First-principles data

PBEsol run on Ir2B [P63/mmc, hexagonal] finished: c-axis resistivity–mean free path product = 8.044 10⁻¹⁶ Ω m²